CaZnAsCl (R-3m) was studied in r2SCAN+D3(BJ), where its hole eff. mass (directional harmonic avg.) equals 0.335 mₑ.
ordered Hg0.25Mg0.75Te0.5Se0.5 (Amm2) was studied in DFT-LDA, where its hole eff. mass (directional harmonic avg.) equals 0.238 mₑ, its isotropic shear modulus μ (Hill approximation) equals 13.73 GPa, its Young's modulus (Voigt–Reuss–Hill average) equals 37.41 GPa, its highest Γ-point phonon frequency of the simulation cell equals 298.0 cm⁻¹, its mixing energy relative to HgMg3Te4 and HgMg3Se4 in the Amm2 structure equals 14.29 meV/atom and its ν_VRH equals 0.363.
Pb4O2F2IBr (Cmm2) was studied in r2SCAN+rVV10, where its hole eff. mass (directional harmonic avg.) equals 1.263 mₑ.
CaIn2TiO6 (R3) was studied in TASK (remark: doubtful), where its hole eff. mass (directional harmonic avg.) equals 4.242 mₑ.
TlHF2 (R-3m) was studied in DFT-LDA, where its hole eff. mass (directional harmonic avg.) equals 3.180 mₑ.
Within rVV10, Li2Pb2S3 (C2/m) is found to have a hole eff. mass (directional harmonic avg.) of 0.688 mₑ.
CaInSiH (P3m1) was studied in rSCAN, where its hole eff. mass (directional harmonic avg.) equals 0.475 mₑ.
Within GGA-PBEsol, KNa5H4F2 (Cmmm) is found to have a hole eff. mass (directional harmonic avg.) of 1.364 mₑ, an isotropic shear modulus μ (Hill approximation) of 20.37 GPa, a Young's modulus (Voigt–Reuss–Hill average) of 49.43 GPa, a highest Γ-point phonon frequency of the simulation cell of 935.0 cm⁻¹, a mixing energy relative to K3H2F and Na3H2F in the I4/mmm structure of 25.29 meV/atom and a ν_VRH of 0.213.
Within r2SCAN+rVV10, Cs2KZrOH5 (I4mm) is found to have a hole eff. mass (directional harmonic avg.) of 1.556 mₑ.
CsAcO2 (P6_3/mmc) was studied in LDA (VWN) (remark: doubtful), where its hole eff. mass (directional harmonic avg.) equals 2.021 mₑ.
Within r²SCAN, Li2AcAlTe3S (Cm) is found to have a hole eff. mass (directional harmonic avg.) of 0.606 mₑ and a highest Γ-point phonon frequency of the simulation cell of 434.0 cm⁻¹.
Within SCAN+rVV10, Te4As3PSe2 (Cm) is found to have a hole eff. mass (directional harmonic avg.) of 0.266 mₑ.
half-Heusler NbIrGe (F-43m) was studied in WC (remark: doubtful), where its hole eff. mass (directional harmonic avg.) equals 0.670 mₑ.
Within TM, InGa5P5As (P3m1) is found to have a hole eff. mass (directional harmonic avg.) of 0.260 mₑ.
Within r2SCAN+D3(BJ)-ATM, Fr2LuAgBr6 (Fm-3m) is found to have a hole eff. mass (directional harmonic avg.) of 0.690 mₑ.
Fr2MoOCl5 (I4mm) was studied in r²SCAN, where its hole eff. mass (directional harmonic avg.) equals 3.290 mₑ and its maximum local spin moment equals 0.481 μB.
Within OFR2, Cs3Bi3Se5S (Cm) (remark: doubtful) is found to have a hole eff. mass (directional harmonic avg.) of 1.611 mₑ.
Within GGA-PBEsol, AlAsO4 (Cmcm) (remark: doubtful) is found to have a hole eff. mass (directional harmonic avg.) of 2.619 mₑ.
Within rev-vdW-DF2, Li2PbGeSe4 (I-42m) is found to have a hole eff. mass (directional harmonic avg.) of 0.542 mₑ, an isotropic shear modulus μ (Hill approximation) of 16.48 GPa, a Young's modulus (Voigt–Reuss–Hill average) of 43.02 GPa, an elastic constant C11 of 66.69 GPa and an elastic constant C12 of 25.83 GPa.
Within r²SCAN, KLaO2 (P63/mmc) (remark: doubtful) is found to have a hole eff. mass (directional harmonic avg.) of 1.823 mₑ.
Within N12, Ba3AsCl3 (Pm-3m) is found to have a hole eff. mass (directional harmonic avg.) of 0.352 mₑ, an isotropic shear modulus μ (Hill approximation) of 16.85 GPa, a Young's modulus (Voigt–Reuss–Hill average) of 42.30 GPa, an elastic constant C11 of 67.83 GPa and an elastic constant C12 of 9.27 GPa.
PtSnS2Se (C2/m) was studied in r2SCAN+rVV10, where its hole eff. mass (directional harmonic avg.) equals 0.883 mₑ, its isotropic shear modulus μ (Hill approximation) equals 13.87 GPa, its Young's modulus (Voigt–Reuss–Hill average) equals 35.98 GPa and its ν_VRH equals 0.297.
In2S2Se (I4_1md) was studied in r²SCAN (remark: doubtful), where its hole eff. mass (directional harmonic avg.) equals 0.903 mₑ.
Within GGA-PBEsol, ordered Cd0.2Zn0.8S0.4Se0.6 (R3m) is found to have a hole eff. mass (directional harmonic avg.) of 0.255 mₑ, an isotropic shear modulus μ (Hill approximation) of 26.54 GPa, a Young's modulus (Voigt–Reuss–Hill average) of 70.24 GPa, an elastic constant C11 of 107.2 GPa and an elastic constant C12 of 47.08 GPa.